DFT results

## rutile (titanium(IV) oxide), (Mg_Ti–V_O) defect complex, charge -1, spin 1/2, about C1 symmetry, nucleus: Ti with 6 O at 1.91 to 2.03 Å, 3.53 Å from the atom with the most spin, mean of 2 alike
HSE06 results
remark: hardly checked against measurements for such a metal; the orbital term is left out, and may be large
axial ⁴⁷Ti hyperfine coupling b (A∥ = a + 2b): -0.36 MHz